Simulation summary

formula & space group & system & method & remark & result \\
\hline
hydroxylated (101) face of α-cristobalite SiO$_2$ with 4.9 OH nm⁻² present as single silanols & - & band of the Si-O stretch of OH bonded to Si (mixed with the motion of the slab's own bonds; 2 modes per cell) at the reacting site after the step Hf-O-H* + SiCl4 → Hf-O-SiCl3* + HCl (earlier: HfCl4 binds at O-H and loses Cl as HCl, then H2O replaces the grafted group's Cl with OH, releasing HCl (three times)), 1.6 nm² surface cell & r2SCAN+rVV10 & the product may have lower forms & share of the assigned vibration in the band 73 % \\
ordered Hf$_{0.5}$Zr$_{0.5}$O$_2$ & #7 & H-Al pair (H$_\text{i}$–Al$_\text{Zr}$), polar orthorhombic phase, Hf and Zr in alternate (001) planes, charge -1, spin 1/2, about C1 symmetry, nucleus: Zr with 7 O at 2.06 to 2.28 Å, 3.47 Å from the atom with the most spin & r2SCAN on HSE06 geometries & hardly checked against measurements for such a metal; this charge is never the stable one; much of the isotropic part may be the PAW potential's error; the isotropic part is numerically unsure by about 3 MHz; the orbital term is left out, and may be large; the isotropic part lacks core polarization; in a test radical the isotropic part was over 25% off the all-electron value & ⁹¹Zr isotropic hyperfine coupling constant 13.0 MHz \\